Calculated properties

HSE06 gives a Si vacancy near the interface of SiO2 on 4H-SiC(1-100) (1.1 Å into the 4H-SiC from interface 2, at a site bonded to 3 C + 1 O) (remark: one site in one model; includes a wider rearrangement of the stack; its rebonding leaves an atom further out short of a bond; not converged with the cell's size; a broken-symmetry spin state; this method missed its lab check) a Hubbard U of the defect level, U_eff, with q = -2 as the middle charge state of 0.58 eV and a Hubbard U of the defect level, U_eff, with q = -3 as the middle charge state of 1.03 eV.
r²SCAN predicts that interstitial O near the interface of Al2O3 on 4H-SiC(0001) (0.4 Å into the amorphous Al2O3 from interface 2, the C face, (000-1), of 4H-SiC against Al2O3, bonded to 3 Si at charge +2, bonded to 2 Al + 1 C at charge -2) (remark: one site in one model; includes a wider rearrangement of the stack; the defect moves or rebonds away from this site; its depth differs with its charge; the same calculation in HSE06 missed its lab check) has a Hubbard U of the defect level, U_eff, with q = +1 as the middle charge state of -0.58 eV.
HISS gives gallium on the silicon site near the interface of SiO2 on polar-face GaN (interface 1 between GaN (Ga face, (0001)) and amorphous SiO2, 2.0 Å into the SiO2, 4 O nearest neighbours) (remark: one site in one model; involves a charge at which the stack's own anions bond to each other; the same calculation in HSE06 missed its lab check) a Hubbard U of the defect level, U_eff, with q = 0 as the middle charge state of 0.61 eV.
HISS gives nitrogen substituting for oxygen near the interface of amorphous Al2O3 on amorphous InGaZn4O7 (mixed Al/Zn coordination (2 Al, 2 Zn), 0.0 Å inside a-Al2O3 from interface 1) (remark: one site in one model; not converged with the cell's size; the same calculation in HSE06 missed its lab check) a Hubbard U of the defect level, U_eff, with q = 0 as the middle charge state of -0.07 eV.
TASK predicts that an Al vacancy near the interface of SiO2 on the polar faces of Al0.25Ga0.75N (5.8 Å deep in Al0.25Ga0.75N, measured from interface 1 (metal-polar (0001) face of Al0.25Ga0.75N against SiO2), 4 N neighbours) (remark: one site in one model; the defect moves or rebonds away from this site; not converged with the cell's size; an unsure charge correction; the same calculation in HSE06 missed its lab check) has a Hubbard U of the defect level, U_eff, with q = +3 as the middle charge state of 1.04 eV.
TASK gives aluminum vacancy near the Al2O3/Al0.25Ga0.75N(0001) interface (6.0 Å into the Al0.25Ga0.75N from interface 1 (Ga-face (0001) Al0.25Ga0.75N against Al2O3), site bonded to 4 N) (remark: one site in one model; the same calculation in HSE06 missed its lab check) a Hubbard U of the defect level, U_eff, with q = -1 as the middle charge state of 0.46 eV and a Hubbard U of the defect level, U_eff, with q = -2 as the middle charge state of 0.44 eV.
HSE06 gives an N vacancy near the interface of Si3N4 on the polar faces of GaN (interface 2 between GaN (N face, (000-1)) and amorphous Si3N4, 2.2 Å into the Si3N4, 3 Si nearest neighbours) (remark: one site in one model; its rebonding leaves an atom further out short of a bond; not converged with the cell's size; this method missed its lab check) a Hubbard U of the defect level, U_eff, with q = +1 as the middle charge state of 2.28 eV.
HISS predicts that a Ga vacancy near the HfO2/GaAs(110) interface (d = 1.1 Å from interface 2 on the GaAs side, lower GaAs (110) face contacting HfO2, 3×As + 1×O coordination) (remark: one site in one model; includes a wider rearrangement of the stack; the defect moves or rebonds away from this site; not converged with the cell's size; the same calculation in HSE06 missed its lab check) has a Hubbard U of the defect level, U_eff, with q = -1 as the middle charge state of 1.51 eV and a Hubbard U of the defect level, U_eff, with q = -2 as the middle charge state of -1.29 eV.
HISS gives an N vacancy near the pseudomorphic Al0.5Ga0.5N/GaN(0001) interface (4.1 Å into Al0.5Ga0.5N off interface 2, where GaN presents its N face (000-1) to Al0.5Ga0.5N, 2×Al + 2×Ga coordination) (remark: one site in one model; the same calculation in HSE06 missed its lab check) a Hubbard U of the defect level, U_eff, with q = +2 as the middle charge state of -0.04 eV, a Hubbard U of the defect level, U_eff, with q = +1 as the middle charge state of 2.83 eV and a Hubbard U of the defect level, U_eff, with q = 0 as the middle charge state of 0.30 eV.
r²SCAN predicts that a germanium vacancy (V_Ge) near the interface of SiO2 with (001)-oriented Si0.75Ge0.25 biaxially strained to match silicon (Si0.75Ge0.25 side of interface 2, d = 6.1 Å, NN = 1 Ge + 3 Si) (remark: one site in one model; a nearby site is lower; a lower state of another sort isn't counted; the same calculation in HSE06 missed its lab check) has a Hubbard U of the defect level, U_eff, with q = +1 as the middle charge state of 0.37 eV.
HISS predicts that a Ge vacancy near the Al2O3/Ge(001) interface (site coordinated to 4 Ge in the Ge layer, 4.7 Å below its upper (001) interface with Al2O3 (interface 1)) (remark: one site in one model; includes a wider rearrangement of the stack; not converged with the cell's size; the same calculation in HSE06 missed its lab check) has a Hubbard U of the defect level, U_eff, with q = -3 as the middle charge state of 0.38 eV.
r²SCAN gives an N vacancy near the interface of Si3N4 on the polar faces of Al0.25Ga0.75N (5.5 Å into amorphous Si3N4 from interface 1 (metal-polar Al0.25Ga0.75N(0001)/Si3N4), site bonded to 3 Si) (remark: one site in one model; the defect moves or rebonds away from this site; the same calculation in HSE06 missed its lab check) a Hubbard U of the defect level, U_eff, with q = 0 as the middle charge state of -1.13 eV.